| Crystal | Symmetry | Theory | Remark | Calculated extent of unoccupied surface states into the band gap [eV] | Calculated extent of occupied surface states into the band gap [eV] | Calculated portion of the bandgap spanned by surface states [eV] |
|---|---|---|---|---|---|---|
| scheelite-type CaMoO₄ | #88 | a search for surface states (r2SCAN) | - | 0.01 | 0.05 | 0.06 |
| Ag₂HgSiTe₄ | #121 | a search for surface states (r2SCAN+rVV10) | may differ on a face or cut of like energy; a narrow gap among heavy atoms, without spin-orbit coupling | 0.00 | 0.00 | 0.00 |
| Al₂SbAs | #115 | a search for surface states (r2SCAN+rVV10) | may differ on a face or cut of like energy | 0.09 | 0.01 | 0.09 |
| zinc-blende BePo | F-43m | a search for surface states (r2SCAN) | - | 0.33 | 0.00 | 0.33 |
| GaAl₃As₄ | #215 | a search for surface states (r2SCAN) | - | 0.18 | 0.00 | 0.18 |
| chalcopyrite CuBSe2 | I-42d | a search for surface states (r2SCAN) | - | 0.57 | 0.00 | 0.57 |
| Sr₂CaWO₆ | #59 | a search for surface states (r2SCAN) | the crystal distorts in a learned potential | 0.05 | 0.61 | 0.66 |
| spinel MgRh₂O₄ | - | a search for surface states (r2SCAN) | - | 0.74 | 0.08 | 0.81 |
| MgZn₃Se₄ | #121 | a search for surface states (r2SCAN) | may differ on a face or cut of like energy | 0.00 | 0.02 | 0.02 |
| CdP₄ | #14 | a search for surface states (r2SCAN+rVV10) | - | 0.00 | 0.00 | 0.00 |
| MgGa₂SiN₄ | #121 | a search for surface states (r2SCAN) | may differ on a face or cut of like energy | 0.33 | 0.45 | 0.78 |
| ScGaN₂ | #33 | a search for surface states (r2SCAN) | may differ on a face or cut of like energy | 0.82 | 0.36 | 1.17 |
| RuPS | P21/c | a search for surface states (r2SCAN) | - | 0.61 | 0.00 | 0.61 |
| BaS₃ | #113 | a search for surface states (r2SCAN+rVV10) | may differ on a face or cut of like energy | 0.00 | 0.10 | 0.10 |
| Cd₃BeSe₄ | #215 | a search for surface states (r2SCAN+rVV10) | - | 0.00 | 0.07 | 0.07 |
| wurtz-stannite Cu₂CdSiSe₄ | - | a search for surface states (r2SCAN) | - | 0.00 | 0.00 | 0.00 |
| In₇AlAs₈ | #216 | a search for surface states (r2SCAN+rVV10) | - | 0.00 | 0.00 | 0.00 |
| scheelite-type SrMoO₄ | #88 | a search for surface states (r2SCAN) | - | 0.00 | 0.07 | 0.07 |
| zinc-blende GaAs | - | a search for surface states (r2SCAN) | - | 0.00 | 0.00 | 0.00 |
| BaCu₂O₂ | #141 | a search for surface states (r2SCAN+rVV10) | - | 0.19 | 0.04 | 0.24 |
| SrCd₂P₂ | #164 | a search for surface states (r2SCAN+rVV10) | may differ on a face or cut of like energy | 0.00 | 0.00 | 0.00 |
| Ca3Hg2Se5 | I-4m2 | a search for surface states (r2SCAN+rVV10) | - | 0.00 | 0.00 | 0.00 |
| In₂GeSe | #122 | a search for surface states (r2SCAN) | - | 0.00 | 0.06 | 0.06 |
| wurtzite-derived Mg₂SbN₃ | #36 | a search for surface states (r2SCAN) | - | 0.02 | 0.02 | 0.03 |
| chalcopyrite CdSnP2 | I-42d | a search for surface states (r2SCAN+rVV10) | may differ on a face or cut of like energy | 0.00 | 0.00 | 0.00 |
| Ga₄SnO₈ | #12 | a search for surface states (r2SCAN) | - | 0.00 | 0.94 | 0.94 |
| Sr₅Ge₂N₆ | #15 | a search for surface states (r2SCAN) | - | 0.33 | 0.00 | 0.33 |
| CuAl₃P₂Se₂ | #115 | a search for surface states (r2SCAN) | - | 0.00 | 0.00 | 0.00 |
| AgCu₃Ga₄Te₈ | #1 | a search for surface states (r2SCAN+rVV10) | may differ on a face or cut of like energy | 0.00 | 0.00 | 0.00 |
| Cu₂InGaTe₂Se₂ | #5 | a search for surface states (r2SCAN+rVV10) | may differ on a face or cut of like energy | 0.00 | 0.00 | 0.00 |
| CuMgInTe₃ | #8 | a search for surface states (r2SCAN+rVV10) | may differ on a face or cut of like energy | 0.00 | 0.00 | 0.00 |
| Ba2SrUO6 | R-3 | a search for surface states (r2SCAN) | may differ on a face or cut of like energy | 0.22 | 0.34 | 0.56 |